First-principles data

[rVV10] La₂SeF₂Cl₂ in #166, free-standing 2D crystal, layer count 1: cleavage energy Ecl = 0.3 J/m2
[PET-OMAD-S (machine-learned potential)] La2AuSi2 in C2/m: elastic-constant Debye temperature TD = 253.2 K